Within r2SCAN+rVV10, Fe_5 cluster supported on a MoTe2 monolayer (before reaction with the surface) (remark: this method missed its lab check; the flat form isn't level) is found to have a heaped or upright minus flat-lying energy difference of -0.40 eV.
aqueous [Bi(C2H4NO2)(OH)(H2O)4]⁺ (capped trigonal prismatic, singlet, ligand bound by 1 amine N and 1 carboxyl O; ligand, in any protonation state: glycinate) was studied in ωB97M-V/SMD//B3LYP-D4 with 12 explicit outer waters, where its net IAO charge on the outer-sphere waters equals 0.02 e.
Within r2SCAN, the O_i-Hf_In associate in cubic In2O3 (charge -1, C1 symmetry, local vibrational mode: the 3rd highest of 5, mostly of atoms other than the defect's O) (remark: its lab check passed, but had no case like this; may lie within the host's longitudinal optical band) is found to have a ν_harm(¹⁸O) − ν_harm(¹⁶O) for isotopic substitution of the defect O of -3.3 1/cm.
the reaction Mo(N(CH3)2)4* → Mo(N(CH3)2)3* + N(CH3)2* on Mo/Si-terminated tetragonal MoSi2(110) was studied in harmonic transition-state theory on r2SCAN+rVV10//rev-vdW-DF2 (remark: the same calculation in rev-vdW-DF2 missed its lab check on barriers), where its log10 of the forward rate constant in s⁻¹ at 200 °C equals 2.8, its log10 of the forward rate constant in s⁻¹ at 300 °C equals 5.0, its log10 of the forward rate constant in s⁻¹ at 400 °C equals 6.6, its log10 of the backward rate constant in site⁻¹ s⁻¹ at 300 °C and unit coverages equals -1.9 and its log10 of the fraction of gas-phase collisions with the surface that lead to reaction at 300 °C equals 0.0.
hydrolytic cleavage of the indium–arsenic bond of the InAs model compound In(OH)2(H2O)-AsH2 by H2O in an aqueous medium (hydrolysis in pure water, 4 additional explicit water molecules) was studied in LC-ωPBE-D3(BJ)/SMD//B3LYP-D4 (remark: this method missed its lab check; in ωB97M-V/SMD it lies below a neighboring minimum, so is no barrier from that side; includes the metal's uptake of water; the metal may hold too few waters), where its ΔG‡(TS2) with respect to the separated reactants for In–As bond scission at 25 °C equals 34.6 kJ mol⁻¹.
Within a collision-limit estimate on ωB97M-V//PBE0-D3(BJ) with Lindemann falloff, the gas-phase reaction HfCpCl3 → HfCpCl2 + Cl (remark: not checked against measurements) is found to have a lg(k_upper / s⁻¹) at 300 °C, 100 Pa of N2 of -28.1.
Within PBEsol on r2SCAN+rVV10 geometries, a free-standing (001) film of 6 cation layers cut from monoclinic (P21/c) Hf0.5Zr0.5O2 (Hf and Zr in alternate planes, 2×1 cell, bare, doped with 2 Sc for Hf and 1 O vacancy per 53 Å² cell, dopants in the second cation layer at the face with the lower vacuum level before doping) (remark: not checked against measurements) is found to have a solution energy of Sc taking up bixbyite Sc2O3 and giving off monoclinic HfO2 of 0.442 eV per Sc and a Δ(ΔE_vac) on doping (higher minus lower vacuum-level face of the undoped film) of -0.39 eV.
an N vacancy near the interface of Al2SiO5 on GaN(0001) (0.8 Å into the GaN from interface 2, the N face, (000-1), of GaN against Al2SiO5, at a site bonded to 3 Ga + 1 Si, Fermi level at the VBM of GaN, against N2 molecules) was studied in HSE06 (remark: one site in one model; includes a wider rearrangement of the stack; not checked against measurements), where its ΔH_f (q = +3) equals -1.73 eV, its ΔH_f (q = +2) equals -0.93 eV, its ΔH_f (q = +1) equals -0.22 eV and its ΔH_f (q = 0) equals 3.26 eV.